First-principles data

1. monoclinic niobium triselenide (NbSe₃) [P2₁/m]: r²SCAN0 lattice constant a 10.299 Å, lattice constant b 3.490 Å, lattice constant c 15.827 Å, cell angle β 109.32 degrees
2. tetragonal TlAgTe₂ [I4̄m2]: PBE lattice constant a 3.570 Å, lattice constant c 18.983 Å [observed: a = 3.92, c = 15.22 Å (298 K)]